DFT results

HSE06 hybrid DFT run on monoclinic ZrO2 [P21/c], La on Zr's site next to Nb on Zr's site, charge -1, spin 1/2, about C1 symmetry, nucleus: Nb with 7 O at 1.98 to 2.29 Å, part of the defect and with the most spin (remark: transition-metal guests' couplings missed their lab check; the orbital term is left out, and may be large) finished: dipolar ⁹³Nb hyperfine coupling T (A∥ = A_iso + 2T) = -97.6 MHz
optB88-vdW//rev-vdW-DF2 run on Ir(MeCp)(cod) adsorbed on Ir(211) precovered with 7.7 NH per nm², 1.82 nm² cell, cod: 1,5-cyclooctadiene (remark: the same calculation in rev-vdW-DF2 missed its lab check on clean surfaces) finished: adsorption energy ΔE_ads (exothermic negative) = -1.26 eV
r2SCAN meta-GGA run on amorphous InGaZnO_x (In/Ga/Zn molar ratio 2/1/3), O atom (bonded to 2 In and 1 Ga; to 2 In, 1 Ga and 1 Zn without the defect; 1.72 Å from the defect) at interstitial H (charge +1; as a hydroxyl; nearest metals In at 2.6 Å, Ga at 2.6 Å, In at 2.7 Å, In at 3.1 Å and In at 3.2 Å) (remark: not checked against measurements; a learned potential made the glass; includes a lasting rearrangement of the glass; without the cell's charged background, about 0.2 eV higher per unit of positive charge; with the core hole its sign may differ) finished: initial-state chemical shift of the O 1s binding energy from its mean in the defect-free film = 0.18 eV, change in the atom's initial-state O 1s binding energy on introducing the defect = -0.33 eV
PW6B95-D3(BJ)//ωB97X-D3(BJ) run on bimolecular gas-phase insertion step SiHCl + SiH(CH3)3 → CH3SiH(CH3)SiHClCH3 (remark: the same calculation in ωB97M-V missed its lab check on activation energies) finished: enthalpy barrier at 298 K with respect to the free reactants on the singlet potential energy surface = 55.9 kJ mol⁻¹
r2SCAN+rVV10 run on OH-terminated α-cristobalite SiO2(101), 4.9 single SiOH/nm², reaction O-CrO2Cl* + H2O → O-CrO2(OH)* + HCl (co-reactant's ligand exchange; following O-H* + CrO2Cl2 → O-CrO2Cl* + HCl; the grafted Cr is bonded to one O of the surface), 1.63 nm² cell (remark: not checked against measurements) finished: pre-reaction adsorption energy, negative when bound = -0.67 eV, overall reaction energy, from separated reactants to separated products = 0.22 eV, reaction energy ΔE, separated reactants → separated products, at the most favorable site found = 0.09 eV, reaction energy to the adsorbed product state, referenced to the separated reactants, before desorption = -0.16 eV, energy of desorption of the gaseous product = 0.38 eV
DFT (PBEsol) run on Rh [Fm-3m, #225], Sn solute atom at the (111) surface, unreconstructed, with the B step (close-packed, with a triangular microfacet), on the vicinal (332) surface with terraces 12.3 Å wide, one Sn per 8.0 Å of step, with Sn as an adatom on the terrace, in an fcc hollow finished: perpendicular distance d⊥ above the bulk-terminated terrace = 2.09 angstrom, shortest tin-rhodium distance = 2.63 angstrom
optB86b-vdW on r2SCAN geometries run on WSi2 [I4/mmm], Hf migration by the vacancy mechanism, on W's site, paired with a vacancy of W (remark: the same calculation in r2SCAN missed its lab check; may not be converged with the cell's size; an upper bound) finished: Ea for diffusion at constant cv = 6.41 eV
r2SCAN+rVV10 run on Si→Co substitution at the coincident-site-lattice interface of C54 TiSi2(001) and two-layer graphene, substituting for Si 2.1 Å from the interface plane, one solute atom per 0.59 nm², matched at 1:4 surface cells, rotated by 0.1°, graphene strained by -2.8% and -3.4%, with a the shortest axis and c the longest (remark: not checked against measurements; an idealized interface, with no sites tried inside the graphene; the solute relaxes over 1 Å off that site) finished: segregation energy relative to a substitutional site in bulk TiSi2 (negative = favorable segregation) = -1.30 eV